Relaxed structures from a DFT study of interstitial Cu at the Sb core of the 90° Shockley partial in GaSb (F-43m)

They can include metastable forms and reference structures, such as a clean host or a free molecule. Learned potentials proposed many of the starting structures, and made any amorphous part.

The defect in the dipole's cell (CuGa288Sb288, charge +1), relaxed in r2SCAN:
577
Lattice="21.2393 -21.3152 0.0118 23.7565 21.3152 -0.032 0 0 17.3492" pbc="T T T"
Sb 22.115 -18.204 0.013
Ga 24.593 -17.306 0.012
Sb 16.964 -14.64 0.007
Sb 24.479 -14.649 0.006
Ga 19.473 -13.752 0.011
Sb 11.884 -11.116 0.017
Sb 19.438 -11.088 0.006
Ga 21.947 -10.207 0.003
Sb 21.984 -7.545 0.004
Ga 16.982 -6.652 -0.002
Ga 24.492 -6.654 -0.001
Ga 31.911 -6.716 0.004
Ga 9.314 -6.627 0.01
Sb 31.946 -4.073 -0.005
Sb 9.224 -3.957 0.014
Sb 24.618 -3.992 0.001
Ga 4.164 -3.101 0.013
Ga 19.658 -3.113 0.002
Ga 27.132 -3.098 -0.007
Sb 20.015 -0.464 0.005
Ga 22.534 0.449 -0.002
Ga 1.263 0.457 0.032
Sb 22.849 3.099 -0.007
Sb 38.338 3.066 -0.007
Sb 15.515 3.229 -0.004
Ga 33.08 3.911 0.019
Ga 25.371 4.005 -0.011
Ga 40.836 4.015 -0.014
Ga 17.991 4.051 -0.005
Sb 33.093 6.604 -0.009
Sb 18.066 6.683 -0.007
Sb 25.498 6.666 -0.011
Ga 28.019 7.55 -0.012
Ga 35.632 7.496 -0.007
Ga 20.55 7.561 -0.013
Sb 20.579 10.208 -0.016
Sb 28.065 10.216 -0.014
Ga 15.618 11.016 -0.009
Ga 23.066 11.105 -0.018
Ga 30.581 11.103 -0.01
Sb 15.598 13.644 0.005
Sb 23.035 13.761 -0.025
Sb 30.562 13.773 -0.018
Ga 25.526 14.657 -0.02
Sb 25.424 17.317 -0.027
Ga 34.447 -3.317 0.093
Sb 3.797 -0.442 0.097
Ga 8.605 0.434 0.075
Ga 14.941 0.669 0.334
Sb 34.939 -0.728 0.437
Ga 12.655 0.66 1.34
Sb 37.497 -0.692 1.813
Sb 13.232 -3.867 2.002
Sb 11.87 3.151 2.024
Sb 30.62 -11.093 2.142
Ga 13.175 -6.559 2.092
Ga 37.989 -3.285 2.091
Ga 15.857 -3.053 2.14
Ga 26.317 0.454 2.126
Ga 42.554 0.49 2.116
Sb 26.625 3.108 2.145
Ga 29.186 3.974 2.139
Ga 7.033 4.06 2.12
Ga 14.284 4.141 2.128
Sb 29.286 6.65 2.146
Ga 9.414 7.593 2.098
Sb 19.301 13.721 2.14
Ga 21.776 14.624 2.143
Sb 21.673 17.279 2.13
Ga 24.139 18.192 2.138
Sb 23.808 20.856 2.15
Sb 18.374 -18.186 2.186
Ga 20.87 -17.293 2.184
Sb 20.741 -14.639 2.177
Sb 28.183 -14.615 2.15
Ga 15.643 -13.81 2.178
Ga 23.235 -13.753 2.173
Sb 15.645 -11.118 2.169
Sb 23.196 -11.096 2.169
Ga 33.116 -10.272 2.159
Ga 10.624 -10.176 2.185
Ga 18.167 -10.215 2.177
Ga 25.686 -10.196 2.169
Sb 33.101 -7.644 2.169
Sb 10.639 -7.475 2.174
Sb 18.212 -7.539 2.184
Sb 25.718 -7.543 2.167
Ga 35.603 -6.875 2.206
Ga 20.74 -6.661 2.175
Ga 28.213 -6.661 2.158
Sb 5.467 -3.967 2.189
Sb 20.874 -3.995 2.184
Sb 28.318 -4.004 2.165
Ga 23.405 -3.095 2.172
Ga 30.819 -3.139 2.178
Ga 7.977 -3.026 2.224
Sb 31.104 -0.484 2.152
Sb 16.403 -0.434 2.237
Sb 23.751 -0.446 2.164
Ga 18.894 0.441 2.197
Ga 5.101 0.462 2.248
Sb 34.261 3.004 2.239
Sb 4.595 3.105 2.17
Sb 19.146 3.098 2.164
Ga 36.925 3.792 2.179
Ga 21.64 3.997 2.162
Sb 36.885 6.524 2.163
Sb 21.763 6.654 2.157
Sb 14.348 6.753 2.162
Ga 16.848 7.549 2.163
Ga 31.826 7.524 2.162
Ga 24.262 7.557 2.156
Sb 16.857 10.18 2.166
Sb 24.309 10.219 2.153
Sb 31.862 10.213 2.154
Ga 19.336 11.075 2.152
Ga 26.814 11.114 2.153
Sb 26.796 13.78 2.151
Ga 29.305 14.68 2.157
Sb 35.577 -4.268 2.254
Sb 7.686 -0.359 2.41
Ga 33.576 0.417 2.364
Sb 12.669 -0.382 3.868
Ga 12.077 -2.982 4.222
Cu 36.906 -0.294 4.187
Ga 10.673 4.105 4.224
Ga 24.604 -17.298 4.35
Sb 16.962 -14.649 4.346
Sb 24.478 -14.646 4.341
Ga 19.474 -13.759 4.347
Ga 26.958 -13.753 4.335
Sb 11.879 -11.126 4.348
Sb 19.442 -11.099 4.341
Sb 26.911 -11.103 4.333
Ga 14.385 -10.175 4.327
Ga 21.95 -10.212 4.338
Ga 29.394 -10.223 4.318
Sb 21.992 -7.552 4.337
Sb 29.398 -7.584 4.329
Sb 14.409 -7.478 4.3
Ga 31.887 -6.756 4.338
Ga 16.953 -6.618 4.349
Ga 24.496 -6.649 4.336
Sb 39.223 -4.07 4.296
Sb 24.629 -3.992 4.337
Ga 4.131 -3.117 4.345
Ga 19.618 -3.093 4.344
Ga 27.139 -3.091 4.339
Sb 3.776 -0.455 4.348
Sb 41.473 -0.5 4.313
Sb 27.457 -0.441 4.338
Ga 1.27 0.464 4.329
Ga 29.982 0.465 4.35
Sb 15.435 3.099 4.272
Sb 22.861 3.101 4.326
Sb 30.4 3.102 4.341
Sb 8.201 3.226 4.322
Ga 17.923 3.977 4.326
Ga 25.386 4.004 4.318
Ga 40.833 4.012 4.327
Sb 18.038 6.631 4.33
Sb 10.651 6.736 4.251
Sb 25.513 6.67 4.319
Ga 20.527 7.526 4.324
Ga 35.614 7.484 4.325
Ga 13.128 7.598 4.329
Ga 28.035 7.562 4.315
Sb 13.119 10.222 4.328
Sb 20.565 10.18 4.318
Sb 28.088 10.236 4.316
Ga 15.628 11.023 4.343
Ga 23.053 11.086 4.321
Ga 30.611 11.143 4.321
Sb 23.022 13.744 4.316
Sb 30.625 13.833 4.318
Ga 18.064 14.598 4.308
Ga 25.512 14.639 4.316
Sb 25.4 17.298 4.31
Ga 20.438 18.141 4.31
Sb 22.126 -18.2 4.351
Ga 9.393 -6.51 4.351
Sb 31.923 -4.124 4.352
Sb 17.046 -3.944 4.359
Sb 9.418 -3.796 4.354
Ga 34.394 -3.319 4.415
Sb 19.977 -0.444 4.415
Ga 15.151 0.426 4.388
Ga 22.523 0.449 4.351
Sb 38.336 3.034 4.362
Ga 32.988 3.949 4.388
Sb 33.065 6.626 4.353
Sb 15.612 13.646 4.362
Sb 34.517 -0.703 4.534
Ga 39.058 0.448 4.554
Ga 8.796 0.661 4.679
Ga 11.076 0.648 5.69
Sb 11.823 3.139 6.371
Ga 9.425 7.58 6.438
Sb 18.372 -18.209 6.522
Ga 20.865 -17.302 6.523
Sb 20.74 -14.645 6.517
Sb 28.182 -14.607 6.518
Ga 15.637 -13.809 6.509
Ga 23.235 -13.757 6.513
Sb 15.642 -11.12 6.491
Sb 23.194 -11.098 6.509
Sb 30.629 -11.097 6.479
Ga 10.62 -10.183 6.514
Ga 18.166 -10.226 6.505
Ga 25.685 -10.196 6.499
Ga 33.117 -10.245 6.504
Sb 18.215 -7.556 6.499
Sb 33.112 -7.618 6.508
Sb 10.636 -7.483 6.516
Sb 25.716 -7.541 6.505
Ga 35.607 -6.814 6.537
Ga 20.739 -6.671 6.501
Ga 28.213 -6.654 6.501
Ga 13.168 -6.564 6.487
Sb 5.441 -4 6.504
Sb 20.871 -4.01 6.498
Sb 28.32 -3.999 6.514
Sb 13.219 -3.87 6.474
Ga 38.05 -3.218 6.499
Ga 7.939 -3.052 6.502
Ga 23.397 -3.107 6.499
Ga 30.821 -3.12 6.522
Ga 15.81 -3.016 6.549
Sb 23.728 -0.456 6.504
Ga 26.231 0.475 6.487
Ga 42.621 0.466 6.5
Sb 4.593 3.12 6.509
Sb 19.122 3.084 6.499
Sb 26.598 3.119 6.499
Ga 36.902 3.824 6.517
Ga 14.308 4.004 6.458
Ga 21.632 3.98 6.491
Ga 29.145 4.013 6.504
Ga 7.043 4.072 6.517
Sb 36.874 6.542 6.494
Sb 21.759 6.643 6.492
Sb 14.33 6.654 6.477
Sb 29.268 6.676 6.497
Ga 16.82 7.519 6.498
Ga 24.262 7.541 6.489
Ga 31.806 7.544 6.516
Sb 16.848 10.16 6.512
Sb 24.306 10.204 6.488
Sb 31.854 10.226 6.499
Ga 19.33 11.059 6.484
Ga 26.811 11.095 6.487
Sb 19.303 13.707 6.474
Sb 26.784 13.759 6.482
Ga 21.778 14.622 6.489
Ga 29.29 14.653 6.482
Sb 21.681 17.278 6.488
Ga 24.151 18.197 6.486
Sb 23.894 20.868 6.502
Sb 35.618 -4.199 6.567
Sb 37.55 -0.638 6.626
Sb 31.138 -0.472 6.551
Sb 7.349 -0.433 6.608
Ga 18.668 0.443 6.577
Ga 4.872 0.458 6.554
Sb 34.257 3.003 6.558
Sb 16.067 -0.354 6.732
Ga 33.694 0.379 6.779
Sb 11.07 -0.415 8.2
Ga 11.726 -3.011 8.548
Ga 29.409 -10.204 8.648
Sb 14.439 -7.529 8.634
Sb 41.415 -0.487 8.635
Ga 38.943 0.45 8.582
Ga 29.871 0.47 8.636
Ga 10.689 4.087 8.556
Sb 10.643 6.716 8.605
Ga 13.131 7.557 8.64
Sb 13.122 10.186 8.643
Sb 22.126 -18.204 8.694
Ga 24.601 -17.303 8.69
Sb 16.954 -14.65 8.678
Sb 24.484 -14.646 8.682
Ga 19.465 -13.757 8.682
Ga 26.951 -13.712 8.674
Sb 11.872 -11.121 8.685
Sb 19.432 -11.095 8.679
Sb 26.916 -11.07 8.67
Ga 14.391 -10.212 8.662
Ga 21.941 -10.211 8.675
Sb 21.975 -7.551 8.677
Sb 29.426 -7.559 8.663
Ga 16.975 -6.657 8.67
Ga 24.481 -6.658 8.673
Ga 31.92 -6.708 8.675
Ga 9.312 -6.626 8.684
Sb 31.98 -4.065 8.687
Sb 39.234 -4.141 8.66
Sb 9.223 -3.957 8.688
Sb 17.1 -3.993 8.665
Sb 24.597 -3.999 8.677
Ga 4.168 -3.105 8.691
Ga 19.649 -3.118 8.672
Ga 27.101 -3.096 8.67
Sb 20 -0.468 8.671
Sb 27.37 -0.441 8.673
Ga 1.295 0.459 8.737
Ga 22.512 0.451 8.658
Sb 38.318 3.046 8.666
Sb 8.265 3.112 8.656
Sb 22.846 3.099 8.667
Sb 30.38 3.096 8.674
Sb 15.518 3.228 8.669
Ga 32.983 3.928 8.715
Ga 17.996 4.048 8.667
Ga 25.368 4.007 8.67
Ga 40.82 4.007 8.653
Sb 33.057 6.614 8.691
Sb 18.07 6.681 8.667
Sb 25.498 6.666 8.667
Ga 35.601 7.49 8.659
Ga 20.554 7.56 8.66
Ga 28.018 7.552 8.672
Sb 20.58 10.208 8.659
Sb 28.063 10.217 8.665
Ga 15.613 11.038 8.679
Ga 23.07 11.098 8.658
Ga 30.581 11.098 8.674
Sb 15.588 13.672 8.705
Sb 23.038 13.754 8.657
Sb 30.561 13.77 8.661
Ga 18.068 14.543 8.654
Ga 25.529 14.651 8.655
Sb 25.428 17.31 8.654
Ga 20.418 18.159 8.651
Ga 34.475 -3.26 8.751
Sb 3.818 -0.444 8.785
Ga 8.603 0.433 8.752
Sb 34.904 -0.662 8.98
Ga 14.947 0.668 9.005
Ga 12.659 0.659 10.012
Sb 37.599 -0.599 10.584
Sb 13.231 -3.867 10.676
Sb 11.872 3.15 10.698
Sb 18.371 -18.203 10.845
Sb 20.738 -14.644 10.847
Sb 28.187 -14.614 10.824
Ga 15.636 -13.812 10.849
Ga 23.232 -13.757 10.844
Sb 15.64 -11.121 10.84
Sb 23.191 -11.1 10.841
Sb 30.629 -11.09 10.812
Ga 33.133 -10.277 10.823
Ga 25.682 -10.202 10.842
Sb 33.126 -7.651 10.824
Sb 10.637 -7.475 10.847
Sb 25.71 -7.549 10.839
Ga 20.73 -6.666 10.849
Ga 28.205 -6.67 10.829
Ga 13.173 -6.56 10.765
Sb 28.299 -4.015 10.828
Ga 38.024 -3.2 10.804
Ga 15.856 -3.053 10.814
Ga 23.378 -3.1 10.845
Ga 30.793 -3.141 10.84
Sb 31.044 -0.485 10.776
Ga 26.177 0.473 10.839
Ga 42.542 0.464 10.818
Sb 4.599 3.105 10.848
Sb 19.146 3.094 10.839
Sb 26.598 3.113 10.844
Ga 36.897 3.826 10.834
Ga 21.64 3.994 10.839
Ga 7.036 4.062 10.795
Ga 14.287 4.14 10.801
Sb 36.869 6.543 10.82
Sb 21.764 6.651 10.832
Sb 29.274 6.661 10.846
Sb 14.349 6.752 10.835
Ga 16.849 7.548 10.836
Ga 9.419 7.596 10.771
Ga 24.262 7.556 10.835
Sb 16.859 10.18 10.841
Sb 24.31 10.217 10.832
Sb 31.86 10.208 10.845
Ga 19.34 11.068 10.834
Ga 26.814 11.115 10.833
Sb 19.306 13.712 10.833
Sb 26.797 13.78 10.829
Ga 21.777 14.627 10.823
Ga 29.306 14.681 10.834
Sb 21.674 17.282 10.818
Ga 24.141 18.19 10.817
Sb 23.804 20.852 10.832
Ga 20.861 -17.298 10.854
Ga 10.62 -10.176 10.857
Ga 18.162 -10.218 10.851
Sb 18.204 -7.544 10.857
Ga 35.601 -6.782 10.902
Sb 5.469 -3.967 10.867
Sb 20.855 -4.001 10.858
Ga 7.979 -3.026 10.901
Sb 16.404 -0.435 10.913
Sb 23.658 -0.444 10.86
Ga 18.895 0.438 10.873
Ga 5.109 0.463 10.936
Sb 34.254 2.967 10.888
Ga 29.162 3.993 10.858
Ga 31.82 7.516 10.872
Sb 35.579 -4.149 10.956
Ga 33.568 0.352 11.049
Sb 7.691 -0.36 11.091
Sb 12.671 -0.382 12.542
Ga 38.725 0.426 12.818
Ga 12.079 -2.981 12.898
Sb 41.291 -0.468 12.935
Ga 29.885 0.428 12.941
Sb 15.434 3.099 12.949
Ga 10.675 4.106 12.898
Sb 10.652 6.736 12.925
Sb 22.117 -18.203 13.023
Ga 24.596 -17.303 13.023
Sb 16.961 -14.659 13.011
Sb 24.471 -14.653 13.014
Ga 19.469 -13.765 13.014
Ga 26.952 -13.765 13.007
Sb 11.877 -11.119 13.019
Sb 19.438 -11.103 13.012
Sb 26.901 -11.118 13.005
Ga 29.385 -10.25 12.988
Ga 14.387 -10.171 12.998
Ga 21.945 -10.218 13.01
Sb 21.984 -7.557 13.009
Sb 29.38 -7.617 12.995
Sb 14.408 -7.476 12.973
Ga 31.881 -6.843 12.989
Ga 24.485 -6.658 13.006
Ga 16.952 -6.617 13.024
Ga 9.396 -6.511 13.027
Sb 31.882 -4.228 12.98
Sb 39.221 -4.064 12.993
Sb 24.606 -4.001 13.004
Sb 17.042 -3.943 13.036
Sb 9.422 -3.797 13.03
Ga 4.132 -3.113 13.022
Ga 19.612 -3.094 13.025
Ga 27.109 -3.105 12.995
Sb 3.766 -0.453 13.029
Sb 27.38 -0.451 12.992
Ga 1.253 0.46 13.013
Sb 22.851 3.103 13.012
Sb 30.421 3.056 13.022
Sb 38.315 3.068 12.979
Sb 8.203 3.227 12.997
Ga 17.922 3.972 13
Ga 25.373 4.013 13.009
Ga 40.825 3.996 12.975
Sb 18.039 6.625 13.002
Sb 33.084 6.573 13.048
Sb 25.507 6.676 13.004
Ga 20.528 7.519 13
Ga 35.618 7.494 12.995
Ga 13.129 7.597 13.003
Ga 28.028 7.575 13.005
Sb 13.12 10.221 13.003
Sb 20.57 10.171 12.996
Sb 28.087 10.245 13
Ga 15.624 11.03 13.011
Ga 23.053 11.088 12.998
Ga 30.611 11.149 13.003
Sb 15.608 13.657 13.029
Sb 23.023 13.747 12.993
Sb 30.626 13.836 12.996
Ga 18.06 14.601 12.993
Ga 25.513 14.642 12.993
Sb 25.402 17.301 12.989
Ga 20.422 18.194 12.975
Ga 34.304 -3.296 13.129
Sb 19.955 -0.444 13.108
Ga 15.153 0.426 13.065
Ga 22.489 0.454 13.06
Ga 33.053 3.867 13.079
Ga 8.8 0.662 13.356
Sb 33.811 -0.698 13.566
Ga 11.079 0.649 14.366
Sb 31.207 -0.662 14.944
Sb 37.716 -0.496 15.048
Sb 11.824 3.14 15.046
Ga 30.755 -3.26 15.133
Ga 37.969 -3.167 15.143
Ga 42.507 0.452 15.125
Ga 14.307 4.006 15.135
Ga 9.424 7.578 15.113
Sb 19.308 13.699 15.143
Sb 21.671 17.299 15.149
Sb 18.352 -18.209 15.186
Ga 20.848 -17.309 15.191
Sb 20.73 -14.651 15.189
Sb 28.181 -14.608 15.193
Ga 15.692 -13.753 15.178
Ga 23.226 -13.767 15.186
Sb 15.668 -11.08 15.164
Sb 23.183 -11.109 15.182
Sb 30.628 -11.1 15.155
Ga 10.625 -10.185 15.192
Ga 18.187 -10.203 15.179
Ga 25.674 -10.216 15.172
Ga 33.118 -10.249 15.183
Sb 25.697 -7.565 15.175
Sb 33.11 -7.624 15.185
Sb 10.639 -7.485 15.193
Sb 18.226 -7.538 15.174
Ga 35.607 -6.815 15.203
Ga 20.749 -6.662 15.178
Ga 28.192 -6.702 15.167
Ga 13.17 -6.564 15.163
Sb 35.575 -4.19 15.237
Sb 28.261 -4.056 15.167
Sb 5.442 -3.995 15.179
Sb 20.878 -4.002 15.176
Sb 13.22 -3.87 15.151
Ga 7.941 -3.05 15.178
Ga 23.405 -3.103 15.178
Ga 15.81 -3.015 15.229
Sb 23.742 -0.453 15.193
Ga 4.872 0.459 15.228
Ga 26.25 0.474 15.176
Sb 34.508 3.04 15.248
Sb 4.59 3.12 15.183
Sb 19.116 3.084 15.179
Sb 26.612 3.119 15.175
Ga 21.623 3.981 15.174
Ga 29.167 4 15.162
Ga 37.026 3.974 15.173
Ga 7.041 4.071 15.191
Sb 21.755 6.642 15.172
Sb 36.941 6.644 15.164
Sb 14.328 6.657 15.155
Sb 29.278 6.667 15.17
Ga 16.82 7.513 15.167
Ga 24.255 7.547 15.169
Ga 31.818 7.536 15.185
Sb 16.85 10.152 15.173
Sb 24.305 10.208 15.166
Sb 31.86 10.22 15.172
Ga 19.331 11.051 15.157
Ga 26.808 11.103 15.165
Sb 26.784 13.766 15.16
Ga 21.773 14.638 15.157
Ga 29.29 14.659 15.156
Ga 24.142 18.205 15.156
Sb 23.817 20.869 15.156
Sb 7.349 -0.432 15.282
Ga 18.66 0.443 15.268
Sb 16.062 -0.354 15.414
Ga 35.255 0.457 15.431
Sb 11.072 -0.414 16.875
Ga 11.726 -3.011 17.224
Ga 30.132 0.449 17.241
Ga 38.885 0.45 17.213
Ga 10.687 4.087 17.231
Ga 26.946 -13.716 17.348
Sb 26.911 -11.075 17.345
Ga 14.402 -10.203 17.339
Ga 29.404 -10.21 17.324
Sb 29.419 -7.567 17.338
Sb 14.445 -7.522 17.311
Sb 39.221 -4.12 17.278
Sb 17.107 -3.989 17.343
Sb 27.546 -0.455 17.274
Sb 41.368 -0.478 17.321
Sb 8.264 3.112 17.33
Sb 30.47 3.094 17.303
Sb 10.641 6.716 17.281
Ga 13.128 7.561 17.319
Sb 13.117 10.191 17.327
Ga 18.064 14.556 17.303
Ga 20.41 18.17 17.317
